Calculations on Pd2Rb5Cl9 [#10] with r2SCAN+rVV10 yield a heat of formation of -1.68 eV per atom.
With r²SCAN, we obtain for ReO(CN) [P31m] a heat of formation of -0.28 eV per atom.
With r²SCAN, we obtain for PdLuP [#62] a heat of formation of -1.34 eV per atom.
Calculations on MnP2O7 [C2/m] with r2SCAN+U yield a heat of formation of -2.16 eV per atom.
Calculations on NbS3 [#11] with r2SCAN+rVV10 yield a heat of formation of -0.92 eV per atom.
Calculations on Hf2CrRb2O6 [#12] with r²SCAN yield a heat of formation of -2.79 eV per atom.
With PBE, we obtain for SmN [#225] a heat of formation of -1.46 eV per atom. In experiments on SmN (Fm-3m), the formation enthalpy is -330 kJ/mol, or -1.71 eV/atom (rock salt).
Calculations on NiCaK2F6 [#225] with r²SCAN yield a heat of formation of -3.17 eV per atom.